The (100) surface of Nb3MoCN2 in Immm (10.9 Å film) was studied in DFT-r2SCAN, where its workfunction equals 3.34 eV.
Within PBEsol+DMFT, a substitutional Nb impurity at the Al site in L10 manganese aluminum (dopant: Nb, 6.25%) is found to have a largest persistent d-electron local moment in the paramagnet of 2.511 μ_B and a highest instantaneous on-site magnetic moment of the d electrons of 2.929 μ_B.
Experimentally, undoped GeS2 (phase not stated) has a band gap of 3.4 eV. Within evGW@r2SCAN, a substitutional Nb impurity at the Ge site in GeS<sub>2</sub> (germanium disulfide) in I-42d (1/10 substitution) (remark: doubtful) is found to have a theoretical maximum gap around the Fermi energy of 1.930 eV.
A (11-20) slab of Ba<sub>2</sub>Zn<sub>2</sub>O<sub>2</sub>SeTe in P3m1 (6.3 Å thin film) was studied in SevenNet-l3i5 (machine-learned potential), where its surface formation energy equals 0.38 J m⁻².
Within rVV10, neutral antisite Te on the Se sublattice (site 4 of 7) in W<sub>3</sub>MoSe<sub>7</sub>Te in Pm (relative to the pure elements, supercell of 24 atoms) is found to have a formation energy E<sub>f</sub> of 0.82 eV.
A substitutional In impurity at the Ti site in Rb<sub>2</sub>Cu<sub>2</sub>TiS<sub>4</sub> in P4<sub>2</sub>/mcm (1/4 substitution) was studied in DFT-r2SCAN, where its largest single-site spin moment (m<sub>max</sub>) equals 0.109 μ_B.
A substitutional Bi impurity at the Te site in a sheet of TaWS<sub>3</sub>Te (1/6 substitution) was studied in DFT-r2SCAN, where its a equals 3.262 Å, its b lattice parameter equals 5.825 Å, its distance between the outermost atomic planes equals 3.849 Å, its average distance from the impurity site to the 3 nearest atoms equals 3.007 Å and its change in the in-plane area per atom equals 0.050 %.
Within DFT-PBEsol, a substitutional As impurity (site 2 of 2) in 4H-silver in P6<sub>3</sub>/mmc (1/36 substitution) is found to have a density of electronic states g(E) within roughly 0.4 eV on either side of the Fermi level of 0.285 states/eV per atom.
A (101) film of RuCo4Al5 (about 11 Å thick ({510} on the underlying cubic axes), with Cu for the outermost Al) was studied in DFT-PBEsol, where its workfunction equals 4.45 eV.
Within DFT-PBEsol, Ba10AsP5 in Amm2 is found to have a formation energy per atom of -0.95 eV atom⁻¹.
A neutral Sc vacancy (site 1 of 2) in Sc<sub>2</sub>GaAl<sub>3</sub>N<sub>6</sub> in P3m1 (relative to the pure elements, supercell of 48 atoms) was studied in r2SCAN-L (remark: doubtful: it includes the strain energy of another functional's geometry), where its formation energy E<sub>f</sub> equals 8.47 eV.
Within DFT (LDA), a (010) slab of PbCd<sub>3</sub>S<sub>4</sub> in Cm (10.5 Å thin film) is found to have a VBM depth below vacuum of 5.43 eV.
Within HSE06+D3(BJ), Bi<sub>8</sub>Se<sub>5</sub>Cl in Cm (near pair) is found to have a theoretical HOMO-LUMO gap of 0.000 eV.
Within DFT-PBEsol, a neutral Rh vacancy in RuRh3 in Pm-3m (32-atom cell, Rh-rich) is found to have a formation energy E<sub>f</sub> of 2.36 eV.
Within PET-OMat-S (machine-learned potential), KNa<sub>2</sub>P in Pmmn is found to have a bulk modulus of 16 GPa.
A substitutional Nb impurity at the Ir site in CuNiIrS<sub>4</sub> in Imma (1/4 substitution) was studied in PET-MAD-S 1.6 (machine-learned potential), where its substitutional energy equals -1.75 eV.
A (001) slab of scheelite-type calcium molybdate in I4<sub>1</sub>/a (8.5 Å thin film) was studied in CHGNet 0.3.0 (machine-learned potential), where its surface formation energy equals 0.28 J m⁻².
Within DFT-PBEsol, a (100) slab of Cr<sub>5</sub>Co in Cmmm (5.9 Å thin film) (remark: doubtful) is found to have a density of electronic states g(E) within roughly 0.2 eV on either side of the Fermi level of 1.160 states/eV per atom, a spin polarization near E<sub>F</sub> of 14.88 % and a largest single-site spin moment (m<sub>max</sub>) of 1.692 μ_B.
YNi<sub>4</sub>GaAl<sub>2</sub> in R-3m was studied in HISS (remark: doubtful: the average over energy may be far from the value at the Fermi level itself, and can even change the other way), where its density of electronic states g(E) within roughly 0.4 eV on either side of the Fermi level equals 0.343 states/eV per atom.
Within PET-OMAD-S (machine-learned potential), a (100) slab of Pd<sub>6</sub>CuZn<sub>2</sub> in Fmmm (8.0 Å thin film) is found to have a surface formation energy of 1.68 J m⁻².
The (11-20) surface of LiBaBi in P63/mmc (9.9 Å film) was studied in vdW-DF-cx, where its electron affinity equals 2.19 eV.
Within DFT-HSE06, a neutral C vacancy (site 2 of 2) in Zr4Nb2C3N3 in C2/m (36-atom cell, from the pure elements) (remark: doubtful: it includes the strain energy of another functional's geometry) is found to have a formation energy E<sub>f</sub> of 1.74 eV.
A (101) slab of Au<sub>5</sub>Cu<sub>4</sub>Ge in P4/mmm (6.1 Å thin film) was studied in vdW-DF, where its workfunction equals 4.44 eV.
A (100) slab of PtZn<sub>3</sub> in I4/mmm (5.7 Å thin film) was studied in DFT-r2SCAN, where its workfunction equals 4.42 eV.